{"compound": "amorphous In-Ga-Zn oxide (In:Ga:Zn = 1:1:2)", "system": "Zn atom (neighbours O at 1.97, 1.98 and 2.01 Å; nearest metal Zn at 2.74 Å; 1.86 Å from the defect) with the most spin in its sphere at an O vacancy (charge +1; the missing O was bonded to 1 In, 1 Ga and 2 Zn; nearest metals Zn at 1.9 Å, Zn at 1.9 Å, In at 2.2 Å, Ga at 2.9 Å and Ga at 3.6 Å)", "method": "LAK on r2SCAN geometries", "remark": "a learned potential made the glass; it may ionize in a larger cell; this form is never the stable one in HSE06", "net s spin on the atom (in its PAW sphere) [electrons]": 0.056, "net p spin on the atom (in its PAW sphere) [electrons]": 0.052, "net d spin on the atom (in its PAW sphere) [electrons]": 0.005}
{"compound": "amorphous In-Ga-Zn oxide (In:Ga:Zn = 3:1:2)", "system": "In atom (neighbours O at 2.03, 2.08, 2.16, 2.19 and 2.21 Å; nearest metal Zn at 3.13 Å; 2.21 Å from the defect) at an O vacancy (charge +1; the missing O was bonded to 2 In, 1 Ga and 1 Zn; nearest metals Ga at 1.8 Å, In at 2.2 Å, In at 2.6 Å, Zn at 2.7 Å and Ga at 3.7 Å)", "method": "HSE06 on r2SCAN geometries", "remark": "a learned potential made the glass; it may ionize in a larger cell; this form is never the stable one in HSE06", "net s spin on the atom (in its PAW sphere) [electrons]": 0.004, "net p spin on the atom (in its PAW sphere) [electrons]": 0.004, "net d spin on the atom (in its PAW sphere) [electrons]": 0.004}
{"compound": "InGaZnO4 in the amorphous phase", "system": "O atom (neighbours Ga at 1.88 Å (which has 4 O), Zn at 2.09 Å (5 O), In at 2.21 Å (4 O), In at 2.36 Å (5 O); 3.15 Å from the defect) at an O vacancy (charge +1; the missing O was bonded to 2 In and 1 Zn; nearest metals In at 1.9 Å, In at 1.9 Å, Zn at 2.9 Å, Zn at 3.4 Å and Ga at 3.6 Å)", "method": "HSE06 on r2SCAN geometries", "remark": "a learned potential made the glass; this form is never the stable one in HSE06", "net s spin on the atom (in its PAW sphere) [electrons]": 0.009, "net p spin on the atom (in its PAW sphere) [electrons]": 0.089}
{"compound": "In-Ga-Zn oxide (amorphous, 2:1:3 metal atomic ratio)", "system": "Zn atom (neighbours O at 1.93, 1.93, 1.98 and 2.01 Å; nearest metal Zn at 2.84 Å; 4.86 Å from the defect) at an O vacancy (charge +1; the missing O was bonded to 1 In and 2 Zn; nearest metals In at 1.4 Å, Zn at 2.5 Å, Zn at 2.8 Å, In at 3.0 Å and Zn at 3.2 Å)", "method": "LAK on r2SCAN geometries", "remark": "a learned potential made the glass; this form is never the stable one in HSE06", "net s spin on the atom (in its PAW sphere) [electrons]": 0.004, "net p spin on the atom (in its PAW sphere) [electrons]": 0.005, "net d spin on the atom (in its PAW sphere) [electrons]": 0.004}
{"compound": "In-Ga-Zn oxide (amorphous, 1:1:4 metal atomic ratio)", "system": "Zn atom (neighbours O at 1.93, 2.01 and 2.02 Å; H at 1.68 and 1.99 Å; nearest metal Zn at 2.65 Å; 1.68 Å from the defect) at an O vacancy holding two H (charge +1; as two H on metals; the missing O was bonded to 1 In and 3 Zn; nearest metals Zn at 1.8 Å, Zn at 1.9 Å, Zn at 2.1 Å, In at 2.6 Å and Ga at 3.2 Å)", "method": "LAK on r2SCAN geometries", "remark": "a learned potential made the glass; this form is never the stable one in HSE06", "net s spin on the atom (in its PAW sphere) [electrons]": 0.000, "net p spin on the atom (in its PAW sphere) [electrons]": 0.010, "net d spin on the atom (in its PAW sphere) [electrons]": 0.047}
{"compound": "amorphous In-Ga-Zn oxide (In:Ga:Zn = 1:2:1)", "system": "In atom (neighbours O at 2.10, 2.17, 2.17, 2.25, 2.28 and 2.38 Å; nearest metal Ga at 3.05 Å; 4.31 Å from the defect) at an O vacancy (charge +1; the missing O was bonded to 1 In and 2 Ga; nearest metals Ga at 1.6 Å, Ga at 2.8 Å, In at 2.8 Å, In at 2.9 Å and Zn at 3.2 Å)", "method": "DFT (r2SCAN)", "remark": "a learned potential made the glass; this form is never the stable one in HSE06", "net s spin on the atom (in its PAW sphere) [electrons]": 0.004, "net p spin on the atom (in its PAW sphere) [electrons]": 0.000, "net d spin on the atom (in its PAW sphere) [electrons]": 0.000}
{"compound": "Ga2O3 in the amorphous phase", "system": "Ga atom (neighbours O at 1.80, 1.84, 1.87 and 1.88 Å; nearest metal Ga at 3.13 Å; 4.11 Å from the defect) at an O vacancy (charge +1; the missing O was bonded to 3 Ga; nearest metals Ga at 1.6 Å, Ga at 2.8 Å, Ga at 2.9 Å, Ga at 3.2 Å and Ga at 3.3 Å)", "method": "DFT (r2SCAN)", "remark": "a learned potential made the glass; this form is never the stable one in HSE06", "net s spin on the atom (in its PAW sphere) [electrons]": 0.007, "net p spin on the atom (in its PAW sphere) [electrons]": 0.006, "net d spin on the atom (in its PAW sphere) [electrons]": 0.001}
{"compound": "a-Ga-Zn-O (cation ratio Ga:Zn = 5:1)", "system": "Ga atom (neighbours O at 1.82, 1.84 and 1.91 Å; H at 1.62 Å; nearest metal Zn at 3.03 Å; 1.62 Å from the defect) at an O vacancy holding one H (charge 0; as H on metal; the missing O was bonded to 3 Ga; nearest metals Ga at 1.7 Å, Ga at 2.2 Å, Ga at 2.3 Å, Zn at 3.2 Å and Ga at 3.5 Å)", "method": "HSE06 on r2SCAN geometries", "remark": "a learned potential made the glass; this form is never the stable one in HSE06", "net s spin on the atom (in its PAW sphere) [electrons]": 0.041, "net p spin on the atom (in its PAW sphere) [electrons]": 0.045, "net d spin on the atom (in its PAW sphere) [electrons]": 0.005}